DFT results

Formula  Space group  Theory  Volume per atom [Å^3/atom]
BaIr2Ga4Ge  I4/mcm, no. 140  DFT (r2SCAN)  22
Sr3Mn2O8  R-3m, no. 166  r²SCAN+rVV10  14